Simulation summary

PtAu2Cu9 (P-3m1)
functional: r2SCAN+SOC
ΔH_f: -0.10 eV atom⁻¹

ZrRuCu2 (P4/mmm)
functional: PET-OMat-S (machine-learned potential)
ΔH_f: -0.23 eV atom⁻¹

Zr₂TiN (No. 71)
functional: DFT (PBEsol)
ΔH_f: -1.04 eV atom⁻¹

In6P2As3Sb (Pmm2)
functional: DFT (r2SCAN)
ΔH_f: -0.34 eV atom⁻¹

TiTa₂C₂ (No. 71)
functional: DFT (PBEsol)
ΔH_f: -0.72 eV atom⁻¹

ZrTiRu (No. 107)
functional: RPA@r2SCAN
ΔH_f: -0.42 eV atom⁻¹

TiNb (No. 227)
functional: PET-OMAD-S (machine-learned potential)
ΔH_f: 0.04 eV atom⁻¹

Sn₇Ge₄Si (No. 156)
functional: DFT (PBEsol)
ΔH_f: 0.09 eV atom⁻¹

Ga₇NAs₆ (No. 160)
functional: PET-OMat-S (machine-learned potential)
ΔH_f: -0.22 eV atom⁻¹

OsAlO₄ (No. 14)
functional: MACE-MPA-0 (machine-learned potential)
ΔH_f: -1.95 eV atom⁻¹

Hg₆S₂TeSe₃ (No. 1)
functional: r2SCAN+rVV10
ΔH_f: -0.21 eV atom⁻¹

PbZn3Se2Te2 (Amm2)
functional: DFT-LDA
ΔH_f: -0.40 eV atom⁻¹

Sc₄SSe₃Te₂ (No. 160)
functional: MS-PBEl
remark: doubtful: it includes the strain energy of another functional's geometry
ΔH_f: -1.56 eV atom⁻¹

ZrTaMoSi₆ (No. 3)
functional: BLYP
ΔH_f: -0.15 eV atom⁻¹

Zn₃CdO₂SeS (No. 1)
functional: DFT (PBEsol)
ΔH_f: -0.97 eV atom⁻¹

BaLa2YRu (P4/mmm)
functional: TM
ΔH_f: -0.02 eV atom⁻¹